Computed values

Q: What does PBE give for HfSi5C6 (P3m1, No. 156) (remark: without LO-TO splitting)?
A: The ω_max(Γ) is 885 cm⁻¹.